Task: estimate the DFT-r2SCAN result for AlCoZr (P-62m).
Answer: reflectance (450 nm) 54 %, reflectance (550 nm) 59 %, reflectance (633 nm) 59 % and reflectance (650 nm) 59 %

Q: What does DFT-r2SCAN give for InZn6Ca12 (Im-3)?
A: The shear modulus is 15.9 GPa, the Young's modulus is 39.9 GPa, the Poisson ratio is 0.26, the density is 2.86 g/cm³, the hydrostatic bulk modulus is 27.4 GPa and the universal anisotropy index is 0.01.

Q: What does r²SCAN+U give for MnSb2O6 (P321)?
A: The sizes of spin moments (with spin-orbit coupling, Mn) is 4.23 μB and the net spin moment (with spin-orbit coupling) is 1.67 μB per formula unit.

Task: estimate the DFT-r2SCAN result for CuAg2P4O12 (C2/c).
Answer: volume 12.8 Å³/atom

Q: What does DFT-r2SCAN give for IrCo2 (Cm)?
A: The elastic constant (C44) is 127 GPa, the elastic constant (C55) is 125 GPa, the elastic constant (C66) is 120 GPa, the elastic constant (C15) is -33.7 GPa, the elastic constant (C25) is 29.0 GPa and the elastic constant (C35) is 13.4 GPa.

Task: estimate the r²SCAN+U result for FeLi5Br8 (Cmmm).
Answer: distance to the next valence band of its spin 0.02 eV

Q: What does DFT-r2SCAN give for Ga4Au2Y (Pnma)?
A: The nearest neighbours (Au–Ga) is 2.59 Å and the nearest neighbours (Y–Ga) is 3.02 Å.

Task: estimate the DFT-HSE06 result for Ra2AmB2O6 (C2/m).
Answer: calculated band gap 0.75 eV

Task: estimate the DFT-r2SCAN result for Sc5Y4 (Fmmm).
Answer: volume 28.9 Å³/atom

Q: What does r²SCAN+rVV10 give for NiCuTe2 (P-4m2)?
A: The elastic constant (C11) is 78.6 GPa, the elastic constant (C12) is 28.2 GPa, the elastic constant (C13) is 26.6 GPa, the elastic constant (C33) is 48.4 GPa, the elastic constant (C44) is 15.6 GPa and the elastic constant (C66) is 21.5 GPa.

Q: What does r²SCAN+rVV10 give for C10H10O4 (P21/c)?
A: The mean Bader charge (C) is 0.40 e, the mean Bader charge (H) is 0.08 e and the mean Bader charge (O) is -1.21 e.

Task: estimate the DFT-r2SCAN result for Ta4ZnB (P4/mcc).
Answer: states at the Fermi level 0.49 per eV per atom

Task: estimate the r²SCAN+rVV10 shifted to the HSE06 gap result for USb2O6 (C2/m).
Answer: refractive index at long wavelengths 2.20, electronic permittivity 4.85, refractive index at 589 nm 2.29, birefringence at long wavelengths 0.133, birefringence at 589 nm 0.149 and onset of direct absorption at 1 per μm 3.15 eV

Task: estimate the DFT-r2SCAN result for WCoSi (Pnma).
Answer: nearest neighbours (Co–Si) 2.24 Å and nearest neighbours (W–Si) 2.53 Å

Q: What does r²SCAN+rVV10 give for Ti4OS8Cl6 (C2/c)?
A: The mean electron effective mass is 6.10 m_e.

Q: What does r²SCAN+U give for ScFe2Sr3O9 (P-3m1)?
A: The interband ε2 (0.5 eV) is 14, the interband ε2 (0.75 eV) is 4.0, the interband ε2 (1 eV) is 5.2, the interband ε2 (1.25 eV) is 4.2, the interband ε2 (1.5 eV) is 3.4 and the interband ε2 (2 eV) is 3.7.

Q: What does DFT-r2SCAN give for Pd5Pt5In2 (C2/m)?
A: The nearest neighbours (Pd–Pt) is 2.78 Å, the nearest neighbours (Pt–Pt) is 2.79 Å and the nearest neighbours (Pd–In) is 2.80 Å.

Q: What does DFT-r2SCAN give for V2Co9Zn (P4/mmm)?
A: The net magnetic moment is 0.73 μB/atom.

Task: estimate the DFT-HSE06 result for Mn2LiCl6 (P1).
Answer: sizes of the largest moments within atomic spheres (Mn) 4.43 μB

Task: estimate the DFT-r2SCAN result for Zn5AuPd (P4/mmm).
Answer: plasma frequency 7.90 eV, rms Fermi velocity 11.6 ×10⁵ m/s, resistivity times mean free path 9.62 ×10⁻¹⁶ Ω m², lowest plasma frequency 6.55 eV, highest plasma frequency 8.50 eV and resistivity times mean free path along best axis 8.51 ×10⁻¹⁶ Ω m²

Task: estimate the r²SCAN+rVV10 result for C17H12N2O (P-1).
Answer: formation energy 0.04 eV/atom

Q: What does r²SCAN+rVV10 give for CuCeSrSe4 (P21/m)?
A: The mean Bader basin volume (Sr) is 18.9 Å³, the mean Bader basin volume (Ce) is 19.7 Å³, the mean Bader basin volume (Cu) is 13.3 Å³ and the mean Bader basin volume (Se) is 29.8 Å³.

Task: estimate the DFT-r2SCAN result for AgRh3Mg4 (R-3m).
Answer: mean Bader charge (Mg) 1.58 e, mean Bader charge (Rh) -1.73 e and mean Bader charge (Ag) -1.12 e

Task: estimate the r²SCAN+U+rVV10 result for RbVCl3 (P63/mmc).
Answer: mean electron effective mass 6.00 m_e

Q: What does r²SCAN+rVV10 give for C14H22Cl4N2NiO10 (P-1)?
A: The calculated band gap is 3.33 eV.

Q: What does r²SCAN+rVV10 give for CrScK2Se4 (P2/m)?
A: The energy above hull is 24 meV/atom, the cohesive energy is 4.06 eV/atom and the density is 4.17 g/cm³.

Q: What does r²SCAN+U give for LiSrTiF6 (Cc)?
A: The quadrupole coupling size (Sr) is 24.2 MHz, the highest NQR line (Sr) is 4.02 MHz, the field gradient Vzz (Ti) is 7.79 ×10²¹ V/m², the field gradient's asymmetry (Ti) is 0.11, the quadrupole coupling size (Ti) is 46.5 MHz and the highest NQR line (Ti) is 9.96 MHz.

Task: estimate the DFT-r2SCAN result for Sn3Pd2RhLa3 (P-62m).
Answer: elastic constant (C11) 140 GPa, elastic constant (C12) 55.3 GPa, elastic constant (C13) 73.2 GPa, elastic constant (C33) 151 GPa and elastic constant (C44) 47.0 GPa

Q: What does DFT-r2SCAN give for CuF3 (R-3c)?
A: The largest spin moment within a sphere is 1.13 μB, the mean spin splitting in the top 1 eV of filled states is 0.020 eV, the mean spin splitting in the bottom 1 eV of empty states is 0.009 eV and the best other order less best altermagnet is 45 meV per magnetic atom.

Task: estimate the DFT-r2SCAN result for VCoB2 (Pnma).
Answer: interband ε2 (3 eV) 16 and interband ε2 (5 eV) 9.1

Q: What does r²SCAN+U give for Rb2Co[B6O7(OH)6]2·4H2O (P-1)?
A: The energy above hull is 0.0 meV/atom and the density is 2.34 g/cm³.

Q: What does DFT-r2SCAN give for CaBa4H10 (R-3m)?
A: The nearest neighbours (Ca–H) is 2.30 Å and the nearest neighbours (Ba–H) is 2.67 Å.